Calculated properties

Al(C₂H₅)Cl₂ on the Al-terminated (110) surface of D0₂₃ ZrAl₃
functional: RPBE//rev-vdW-DF2
remark: the same calculation in rev-vdW-DF2 missed its lab check
adsorption energy (negative if bound): -1.05 eV
formation energy (against Al(s), CH4(g), HCl(g) and H2(g)): -1.54 eV

Ti(N(CH3)2)2Cl2 adsorbed on Si-terminated C54-TiSi2(111) precovered with 13.9 H per nm², A = 1.36 nm²
functional: rev-vdW-DF2
remark: this method missed its lab check on clean surfaces; the surface itself rearranges; may include a further rebuilding of the surface
adsorption energy (negative if bound): -0.67 eV